Computed values

r²SCAN on HSE06 geometries gives zirconium-site osmium (OsZr) in monoclinic zirconia [P21/c, no. 14] (charge +3, spin 1/2, about C1 symmetry, nucleus: O with 1 Os at 1.84 Å and 2 Zr at 2.33 to 2.34 Å, 1.84 Å from the atom with the most spin) a ¹⁷O quadrupolar coupling constant CQ of -5.63 MHz and a net unpaired spin inside the atomic Voronoi polyhedron of 0.091 electrons.
DD-PBE0 on HSE06 geometries gives the nitrogen–vacancy complex (NO–VO) in bixbyite yttrium oxide (charge +2, spin 1/2, about C1 symmetry, nucleus: Y with 4 O at 2.16 to 2.24 Å and 1 N at 2.21 Å, 2.21 Å from the atom with the most spin) (remark: the isotropic part lacks core polarization) an isotropic part of the ⁸⁹Y hyperfine tensor of -27.6 MHz and a ⁸⁹Y dipolar hyperfine coupling constant T (A∥ = A_iso + 2T) of -7.60 MHz.
ωB97M-V//ωB97X-D3(BJ) predicts that the reactant complex of the gas-phase oxidative addition NbHCp2 + SiH2Cl2 → NbH(SiH2Cl)Cp2Cl (triplet) (remark: not checked against measurements) has a ΔH(298 K) relative to separated reactants of -20.9 kJ mol⁻¹.
BEEF-vdW on rev-vdW-DF2 geometries predicts that an ordered monolayer of the carboxylic acid C7H6O2 (R-COOH → RCOO* + ½ H2, R = phenyl) on bare Rh(111) (remark: not checked against measurements; a small difference, which magnifies errors) has a differential reaction energy per molecule from 3.22 to 4.02 molecules/nm² (negative = favorable) of -1.4 eV and a differential reaction energy per molecule from 4.02 to 4.60 molecules/nm² (negative = favorable) of 0.4 eV.
transition-state theory on HSE06//r²SCAN+rVV10 with r²SCAN+rVV10's prefactor gives a single Zn adatom on bare AlN(10-10) (remark: the same calculation in r2SCAN+rVV10 missed its lab check on barriers) a hop frequency per pathway in the easiest direction at 25 °C of 200000 s⁻¹, a hop frequency per pathway in the easiest direction at 100 °C of 6.4e+06 s⁻¹, a hop frequency per pathway in the easiest direction at 250 °C of 3.3e+08 s⁻¹ and a hop frequency per pathway in the easiest direction at 400 °C of 2.9e+09 s⁻¹.
hybrid DFT (HSE06) predicts that silicon-site palladium (PdSi) in 4H-silicon carbide [P63mc, no. 186] (4H polytype, charge -2, spin 1, on the hexagonal site of Si, about C3v symmetry, nucleus: Pd with 4 C at 2.09 to 2.14 Å, part of the defect and with the most spin) (remark: the ground state is unsure) has a net unpaired spin inside the atomic Voronoi polyhedron of 0.780 electrons, a s-orbital spin population in the atom's PAW sphere of -0.001 electrons, a p-projected spin magnetization within the atom's PAW sphere of 0.062 electrons, an atomic d spin population ρd (PAW sphere) of 0.573 electrons and an atomic f spin population ρf (PAW sphere) of 0.001 electrons.
transition-state theory with Eckart tunneling on PBE0-D3(BJ)//ωB97X-D3(BJ) predicts that the gas-phase abstraction SiH2I2 + SiCl3 → SiH2I + SiCl3I has a common logarithm of the high-pressure limiting rate coefficient in cm³ molecule⁻¹ s⁻¹ at 100 °C of -14.3, a common logarithm of the high-pressure limiting rate coefficient in cm³ molecule⁻¹ s⁻¹ at 200 °C of -14.3, a common logarithm of the high-pressure limiting rate coefficient in cm³ molecule⁻¹ s⁻¹ at 300 °C of -14.3 and a common logarithm of the high-pressure limiting rate coefficient in cm³ molecule⁻¹ s⁻¹ at 400 °C of -14.3.
r²SCAN+rVV10//rev-vdW-DF2 predicts that the reaction Hf(cyclo[CCHCHCHCH])Cl3* → HfCl3* + cyclo[CCHCHCHCH]* on Hf/N-terminated HfN(100) (remark: this method puts whole depositions too far uphill) has a ΔE_rxn (species adsorbed separately) of 1.35 eV.
hybrid DFT (HSE06) gives Ca on Hf's site next to Ta on Hf's site in monoclinic HfO2 [P21/c] (charge -2, spin 1/2, about C1 symmetry, nucleus: O with 1 Ta at 2.04 Å and 2 Hf at 2.06 to 2.12 Å, 2.04 Å from the atom with the most spin) a principal component of A(¹⁷O) with the smallest absolute value of -3.25 MHz, a ¹⁷O A-tensor eigenvalue of intermediate magnitude of 6.11 MHz, a ¹⁷O principal hyperfine coupling constant (largest in magnitude) of 7.86 MHz and a core spin-polarisation contribution to A_iso(¹⁷O) of 0.96 MHz.
DFT (r2SCAN) predicts that an H on metal at an O vacancy holding one H (charge +1) in a-In–Ga–Zn–O with cation ratio In:Ga:Zn = 2:1:1 (remark: such values missed their lab check, which had only other elements; a learned potential made the glass; some sites include a lasting rearrangement of the glass) has an average absolute value of C_Q(²H) across 24 sites of 0.052 MHz, a ²H C_Q magnitude (min. of 24 sites) of 0.021 MHz, a max abs(C_Q) for ²H over 24 sites of 0.084 MHz, a 1σ dispersion in the magnitude of C_Q (e²qQ/h) for ²H over 24 sites of 0.017 MHz and a site-averaged ²H quadrupolar coupling magnitude abs(C_Q) over 4 sites bonded to 2 In of 0.048 MHz.
HSE06 ΔSCF on r²SCAN+rVV10 geometries gives a Br atom (bonded to Ga; accepting 2 H bonds from O; one of 3 alike) of intact adsorbed GaBr3 on hydroxylated (0001) surface of α-Al2O3 with a bridging OH density of 15.3 nm⁻² (coverage 0.73 per nm²) (remark: its lab check passed, but had no case like this) an EB(Br 3d5/2) (adsorbate-free surface E_vac = 0, calibrated to one experimental line) of 73.90 eV.
binary-encounter-Bethe (BEB) theory on G0W0 levels//ωB97X-D3(BJ) gives gaseous GeHMeCl2 (name: dichloro(methyl)germane) (remark: not checked against measurements) a total electron ionization cross section at 12 eV of 0.120 Å², a total electron ionization cross section at 15 eV of 1.75 Å², a total electron ionization cross section at 20 eV of 5.15 Å², a total electron ionization cross section at 30 eV of 9.73 Å², a total electron ionization cross section at 50 eV of 13.1 Å² and a total electron ionization cross section at 70 eV of 13.6 Å².
DFT (r2SCAN) gives an In atom (neighbours O at 2.05, 2.12 and 2.15 Å; nearest metal Zn at 3.04 Å; 3.51 Å from the defect) with the most spin in its sphere at an O vacancy holding one H (charge 0; as H on metal; the missing O was bonded to 1 Ga and 2 Zn; nearest metals Ga at 1.7 Å, Zn at 2.8 Å, Zn at 2.8 Å, In at 3.0 Å and In at 3.6 Å) in InGaZnO4 in a low-density amorphous state at 4.75 g/cm³ (remark: not checked against measurements; a learned potential made the glass; this method's Ga and In couplings were 30 to 70% too small in two measured radicals; the isotropic part lacks core polarization; this form is never the stable one in HSE06) a Fermi contact term for ¹¹⁵In of 6874 MHz, a principal value of A(¹¹⁵In) with the smallest magnitude of 6763 MHz, a ¹¹⁵In hyperfine interaction along the principal axis of second-strongest coupling of 6766 MHz and a largest-magnitude eigenvalue of the In-115 hyperfine matrix of 7092 MHz.
r²SCAN on r²SCAN+rVV10 geometries gives the reaction Al-O + H2 → Al-H + H-O of one molecule with one Al-O bond in amorphous phase of LaAlO3 (at one 1.81 Å bond picked as typical, with the attacked Al bonded to 5 O, and the leaving O to 2 Al and 1 La at angles of 114° and 125° to the bond) (remark: the same calculation in r2SCAN+rVV10 missed its lab check on reaction energies; a learned potential made the glass; other bonds change too; the search is unsure in glasses with a metal; the attacked bond doesn't fully break) an energy of the product minus that of the free molecule plus the empty glass of 1.72 eV.
r²SCAN-D4//ωB97X-D3(BJ) predicts that the reaction RuF5(g) + SiH2Cl2(g) → Ru(SiHCl2)F4(g) + HF(g) (remark: not checked against measurements; a species has a lower, rearranged form) has a ΔrH(298 K) of -128.8 kJ mol⁻¹.
DFT (PBEsol) predicts that Co35Mo65 in the amorphous state (melt-quenched, begun with parallel moments) (remark: a learned potential made the glass) has an electronic density of states at the Fermi energy of 1.1 states/(eV atom).